At the hybrid DFT (HSE06) level, orthorhombic SnMnSb2O8 (space group Cmmm) (remark: not the ground state) shows a mean atomic volume of 11.8 A^3/atom. At the DFT (r2SCAN) level, Cd3STe2 (space group Imm2) (-3% biaxial strain in the (001) plane, other dimensions held) (remark: doubtful) shows a hole conductivity effective mass (directional harmonic mean) of 0.240 mₑ and an E(ε) − E(0) of 20.31 meV/atom. According to DFT-PBEsol, rhombohedral RhRbSe2 (space group R-3m) has a density of 6.151 g cm⁻³, an average distance from each atom to its closest neighbor of 2.715 Å, a cell parameter a of 3.873 Å, a c of 21.59 Å and a ⟨d⟩ from the Rb site to its 6 NNs of 3.316 Å. At the r2SCANh level, tetragonal AlScMgTe4 (space group I-4) (ε = +1% along [110], all other strain components zero) shows a computed E_gap of 2.22 eV.